Calculated properties

La-Rh-Cu compound LaRh3Cu2 (#191)
functional: r²SCAN
elastic constant C11: 237 GPa
elastic constant C12: 130 GPa
elastic constant C13: 103 GPa
elastic constant C33: 247 GPa
elastic constant C44: 64.1 GPa

yttrium iridium germanide (Y4Ir3Ge) (#25)
functional: r²SCAN
elastic constant C11: 114 GPa
elastic constant C12: 97.4 GPa
elastic constant C13: 82.7 GPa
elastic constant C22: 123 GPa
elastic constant C23: 98.5 GPa
elastic constant C33: 167 GPa